Simulation summary

Crystal  Symmetry  Functional  Result
monoclinic WPt$_{3}$  C2/m, no. 12  r2SCAN  shear modulus G 125 GPa; Young's modulus (Y) 329 GPa
Ba3B14  P4/mmm  r2SCAN+rVV10  Wulff-averaged surface energy 0.82 J m⁻²; Wulff area fraction of the main facet family 74 %; degree of flatness of the equilibrium particle shape 5.33; elongation of the Wulff shape 1; E$_{form}$ (5 nm NP) -0.339 eV per atom